First-principles data

Formula, Symmetry, System, Theory, Remark, Result, lab value
AlRh₈(110) surface, I4/mmm, 11.3 Å film, GGA-PBEsol, -, work function φ 5.09 eV, -
Nb₉Ta₂, C2/m, -, PET-OMat-S (machine-learned potential), -, atomic volume 18.3 Å3/atom, -
Ga₃Co₄Hf₂(110) surface, C2/m, 11.1 Å film, GGA-PBEsol, -, specific surface energy 2.15 J/m², -
MnNi5, -, "(10-10) film, about 7 Å thick ({11-20} on the underlying hexagonal axes), with Pd for the outermost Ni", HSE, -, density of states within about 0.2 eV of the Fermi energy 0.239 states/eV per atom; spin polarisation near the Fermi level -17.30 %; highest spin moment of any atom 4.092 Bohr magnetons, -
Sr₂CN₂F₂(112̄0) surface, P3̄m1, 10.0 Å film, HSE, -, theoretical E_gap 3.72 eV, -
211 MAX phase AlTi₂C, -, "Y substituting for Ti, 1 in 16", r²SCAN, -, density of states within about 0.4 eV of the Fermi energy 0.404 states/eV per atom, -
Zn₃Ag₉Sr, C2/m, "neutral Zn-site vacancy (10-fold site), 26-atom cell", HSE03, -, density of states within about 0.4 eV of the Fermi energy 0.298 states/eV per atom, -
SiAs₂, -, "neutral As-site vacancy (site 3 of 4) in a sheet, 48-atom cell", HISS, -, electron affinity 5.04 eV, -
ZrMn6GaSn5, P-6m2, "neutral Sn vacancy (site 1 of 4), 39-atom cell, from the pure elements", GGA-PBEsol, -, formation energy E_f 2.95 eV, -
SnCa₆SiO₂, Pmma, -, SevenNet-l3i5+D3(BJ) (machine-learned potential), -, Debye temperature (elastic) 415.9 K, -
AuPtRh₂Mg₄, R3̄m, -, r2SCAN+SOC, -, density of states within about 0.2 eV of the Fermi energy 0.153 states/eV per atom, -
Ti₃Te, Pm3̄n, "neutral Te-on-Ti antisite defect, 32-atom cell, Ti-rich", MACE-MPA-0 (machine-learned potential), -, formation energy E_f 1.71 eV, -
SnNbS₂Se₂, P3̄m1, "Al substituting for Sn, 1 in 4", DFT-LDA, -, density of states within about 0.4 eV of the Fermi energy 0.363 states/eV per atom, -
Ag₂V₃(110) surface, I4/mmm, 4.2 Å film, HISS, -, work function φ 4.07 eV, -
GaTaOBr₃Cl, P1, -, DFT-LDA, doubtful: it includes the strain energy of another functional's geometry, TaGaOCl₄–TaGaOBr₄ mixing energy (C2 endmembers as reference) 2.556 meV per atom, -
In3Sn, Pm-3m, "(111) surface, 8.1 Å film", LDA (VWN), -, theoretical E_gap 0.00 eV, "bulk In3Sn (I4/mmm): band gap 0 eV (a metal, no gap)"
ordered GaAs₀.₆Sb₀.₄, I4̄m2, -, HSE, -, theoretical max. energy gap near EF 0.720 eV; theoretical gap between the highest occupied and lowest unoccupied levels 0.720 eV, "GaAs0.6Sb0.4 (alloy, F-43m): band gap 0.95 eV (298 K, E0 transition; flash-evaporated films and bulk samples, optical measurement)"
SnPd₃Mg₂, C2/m, -, SG4, -, atomic volume 16.2 Å3/atom, -
AlGaNiRu, Pmmm, "Sn substituting for Al, 12.5% Sn", GGA-PBEsol, -, density of states within about 0.4 eV of the Fermi energy 0.372 states/eV per atom, -
HgTl₂SiSe₄(100) surface, I4̄2m, 11.9 Å film, WC, doubtful: it includes the strain energy of another functional's geometry, specific surface energy 0.17 J/m², -
CuAgMg₄, I422, -, HSE, -, density of states within about 0.2 eV of the Fermi energy 0.281 states/eV per atom, -
Tl₃PO₄, P6₃, "As substituting for P, 1 in 4", r²SCAN, -, a-axis length 8.578 Å; lattice parameter c 5.119 Å; average distance from the dopant site to its 4 nearest neighbors 1.698 Å; lattice volume change on a per-atom basis 1.800 %, -
NbVO₄(001) surface, P2/c, 5.0 Å film, r²SCAN, -, valence band maximum below the vacuum level 4.92 eV, -
PtIrGe₂(001) surface, P2₁/m, 18.6 Å film, r2SCAN+SOC, -, theoretical E_gap 0.00 eV, -
Ba4Sr2Ca3, C2/m, "(010) surface, 7.0 Å film", HISS, doubtful: it includes the strain energy of another functional's geometry, specific surface energy 0.34 J/m², -
Zn₂Ge₂P₃Sb, C2, -, GGA-PBEsol, doubtful, electron band mass 0.09 m₀, -
Hf₂N(001) surface, Pnnm, 9.6 Å film, SevenNet-0 (machine-learned potential), -, specific surface energy 1.75 J/m², -
K2CeCu2S4, C2/m, -, r²SCAN, -, average distance d_avg from Cu to the 4 nearest atoms 2.367 Å, -
V2Se3SN6Cl4, P1, -, rev-vdW-DF2, -, hole effective mass (harmonic mean over directions) 2.247 m₀; VS₂N₃Cl₂–VSe₂N₃Cl₂ mixing energy (P1̄ endmembers as reference) -7.542 meV per atom, -
Y2Sc2CdIn11, I4mm, middle pair, MACE-MPA-0 (machine-learned potential), -, pair interaction energy E_int (negative values indicate attraction) -0.080 eV, -
Y2GeAs, -, "(010) film, about 11 Å thick (on the ordered crystal's own axes), with Sc for the outermost Y", HSE, -, work function φ 4.42 eV, -
ZnCaTeO₅, C2/c, "neutral Zn-on-Te antisite defect, 32-atom cell, from the pure elements", GGA-PBEsol, -, formation energy E_f 6.42 eV, -